At the r²SCAN level, intermetallic Ta$_{6}$Nb$_{5}$Pt [#71] shows a mean Bader basin volume (Ta) of 17.5 Å³, a mean Bader basin volume (Nb) of 16.7 Å³ and a mean Bader basin volume (Pt) of 23.1 Å³.

At the r²SCAN level, intermetallic Y$_{3}$Ni$_{2}$IrIn$_{3}$ [#189] shows a mean Bader basin volume (Y) of 16.1 Å³, a mean Bader basin volume (Ni) of 22.6 Å³, a mean Bader basin volume (Ir) of 25.1 Å³ and a mean Bader basin volume (In) of 22.5 Å³.

At the r²SCAN level, CaRh2In2 [P4/mbm] shows a mean Bader basin volume (Ca) of 13.7 Å³, a mean Bader basin volume (Rh) of 22.8 Å³ and a mean Bader basin volume (In) of 18.0 Å³.

At the r2SCAN+rVV10 level, C4H10Cl3N2O2U [P-1] shows a mean Bader basin volume (N) of 20.5 Å³, a mean Bader basin volume (H) of 4.5 Å³, a mean Bader basin volume (U) of 19.7 Å³, a mean Bader basin volume (C) of 10.3 Å³, a mean Bader basin volume (O) of 17.3 Å³ and a mean Bader basin volume (Cl) of 30.8 Å³.

At the r²SCAN level, PdPtCu4 [Cmcm] shows a mean Bader basin volume (Pd) of 15.2 Å³, a mean Bader basin volume (Pt) of 17.6 Å³ and a mean Bader basin volume (Cu) of 10.9 Å³.

At the r²SCAN level, Rb$_{2}$LiGa$_{3}$F$_{12}$ (rubidium lithium gallium fluoride) [#166] shows a mean Bader basin volume (Rb) of 29.5 Å³, a mean Bader basin volume (Li) of 2.9 Å³, a mean Bader basin volume (Ga) of 6.4 Å³ and a mean Bader basin volume (F) of 14.7 Å³.

According to r²SCAN, La$_{2}$TeO$_{5}$ [#14] has a mean Bader basin volume (La) of 18.6 Å³, a mean Bader basin volume (Te) of 17.5 Å³ and a mean Bader basin volume (O) of 14.7 Å³.

According to r²SCAN, intermetallic Cu$_{3}$Al [#123] has a mean Bader basin volume (Cu) of 13.7 Å³ and a mean Bader basin volume (Al) of 7.2 Å³.

At the r²SCAN level, Rb$_{3}$HoTm$_{2}$O$_{6}$ (rubidium holmium thulium oxide) [#12] shows a mean Bader basin volume (Rb) of 22.3 Å³, a mean Bader basin volume (Ho) of 13.4 Å³, a mean Bader basin volume (Tm) of 12.7 Å³ and a mean Bader basin volume (O) of 15.4 Å³.

At the r²SCAN level, intermetallic MnCu$_{2}$Al$_{3}$ [#123] shows a mean Bader basin volume (Mn) of 15.8 Å³, a mean Bader basin volume (Cu) of 17.7 Å³ and a mean Bader basin volume (Al) of 9.3 Å³.

According to r²SCAN, NiPdSi2 [Pmc21] has a mean Bader basin volume (Ni) of 12.2 Å³, a mean Bader basin volume (Pd) of 16.6 Å³ and a mean Bader basin volume (Si) of 12.2 Å³.

At the r²SCAN level, Pd14ZnAl [P4/mmm] shows a mean Bader basin volume (Pd) of 15.5 Å³, a mean Bader basin volume (Zn) of 10.9 Å³ and a mean Bader basin volume (Al) of 6.7 Å³.

At the r²SCAN level, intermetallic MgHf$_{2}$Rh$_{4}$Zn [#166] shows a mean Bader basin volume (Mg) of 5.1 Å³, a mean Bader basin volume (Hf) of 12.5 Å³, a mean Bader basin volume (Rh) of 20.4 Å³ and a mean Bader basin volume (Zn) of 12.1 Å³.

According to r²SCAN, intermetallic Pd$_{3}$Ga [#63] has a mean Bader basin volume (Pd) of 16.1 Å³ and a mean Bader basin volume (Ga) of 10.9 Å³.

According to r²SCAN, intermetallic VFe$_{4}$Rh [#216] has a mean Bader basin volume (V) of 10.9 Å³, a mean Bader basin volume (Fe) of 11.8 Å³ and a mean Bader basin volume (Rh) of 18.0 Å³.

According to r²SCAN, CuNi$_{3}$Se$_{4}$ (copper nickel selenide) [#115] has a mean Bader basin volume (Cu) of 14.1 Å³, a mean Bader basin volume (Ni) of 13.5 Å³ and a mean Bader basin volume (Se) of 24.5 Å³.

According to r²SCAN, intermetallic Ba$_{2}$Pt$_{2}$Ag [#71] has a mean Bader basin volume (Ba) of 26.1 Å³, a mean Bader basin volume (Pt) of 27.5 Å³ and a mean Bader basin volume (Ag) of 24.4 Å³.

According to r2SCAN+rVV10, ordered InSe$_{0.25}$S$_{0.75}$ [#31] has a mean Bader basin volume (In) of 27.3 Å³, a mean Bader basin volume (Se) of 33.5 Å³ and a mean Bader basin volume (S) of 32.2 Å³.

At the r²SCAN level, LaAs$_{3}$O$_{9}$ [#63] shows a mean Bader basin volume (La) of 19.0 Å³, a mean Bader basin volume (As) of 5.9 Å³ and a mean Bader basin volume (O) of 11.9 Å³.

At the r²SCAN level, AgBiZnO$_{4}$ (silver bismuth zinc oxide) [#74] shows a mean Bader basin volume (Ag) of 20.0 Å³, a mean Bader basin volume (Bi) of 13.6 Å³, a mean Bader basin volume (Zn) of 9.5 Å³ and a mean Bader basin volume (O) of 13.3 Å³.

At the r²SCAN level, Cu$_{2}$NiSi (copper nickel silicide) [#119] shows a mean Bader basin volume (Cu) of 10.6 Å³, a mean Bader basin volume (Ni) of 11.1 Å³ and a mean Bader basin volume (Si) of 12.3 Å³.

At the r²SCAN level, Na$_{2}$Ba$_{4}$Tc$_{2}$O$_{11}$ (sodium barium technetium oxide) [#38] shows a mean Bader basin volume (Na) of 8.1 Å³, a mean Bader basin volume (Ba) of 23.6 Å³, a mean Bader basin volume (Tc) of 9.6 Å³ and a mean Bader basin volume (O) of 14.7 Å³.

According to r²SCAN, Ca$_{3}$Zr$_{2}$O$_{7}$ (calcium zirconium oxide) [#63] has a mean Bader basin volume (Ca) of 12.6 Å³, a mean Bader basin volume (Zr) of 9.9 Å³ and a mean Bader basin volume (O) of 15.2 Å³.

At the r²SCAN level, NaAgPuS$_{3}$ (sodium silver plutonium sulfide) [#11] shows a mean Bader basin volume (Na) of 9.5 Å³, a mean Bader basin volume (Ag) of 21.5 Å³, a mean Bader basin volume (Pu) of 19.0 Å³ and a mean Bader basin volume (S) of 30.8 Å³.

According to r²SCAN, CsCrOsO$_{6}$ (cesium chromium osmium oxide) [#149] has a mean Bader basin volume (Cs) of 36.6 Å³, a mean Bader basin volume (Cr) of 7.2 Å³, a mean Bader basin volume (Os) of 9.4 Å³ and a mean Bader basin volume (O) of 15.0 Å³.

At the r²SCAN level, TaRuGe [Ima2] shows a mean Bader basin volume (Ta) of 14.0 Å³, a mean Bader basin volume (Ru) of 16.5 Å³ and a mean Bader basin volume (Ge) of 15.2 Å³.

According to r²SCAN, intermetallic BaSr$_{17}$ [#12] has a mean Bader basin volume (Ba) of 53.5 Å³ and a mean Bader basin volume (Sr) of 54.5 Å³.

At the r²SCAN level, BaPd3Si [Imma] shows a mean Bader basin volume (Ba) of 25.4 Å³, a mean Bader basin volume (Pd) of 21.6 Å³ and a mean Bader basin volume (Si) of 14.5 Å³.

According to r²SCAN, ZnP$_{2}$N$_{4}$ [#148] has a mean Bader basin volume (Zn) of 9.9 Å³, a mean Bader basin volume (P) of 3.3 Å³ and a mean Bader basin volume (N) of 14.3 Å³.

According to r2SCAN+U, CoSnF$_{4}$ (cobalt tin fluoride) [#5] has a mean Bader basin volume (Co) of 9.4 Å³, a mean Bader basin volume (Sn) of 22.2 Å³ and a mean Bader basin volume (F) of 14.0 Å³.

At the r²SCAN level, BaZrF6 [P21/c] shows a mean Bader basin volume (Ba) of 23.4 Å³, a mean Bader basin volume (Zr) of 9.5 Å³ and a mean Bader basin volume (F) of 13.4 Å³.

According to r2SCAN+U, Na$_{6}$CuF$_{8}$ (sodium copper fluoride) [#139] has a mean Bader basin volume (Na) of 8.0 Å³, a mean Bader basin volume (Cu) of 8.7 Å³ and a mean Bader basin volume (F) of 16.4 Å³.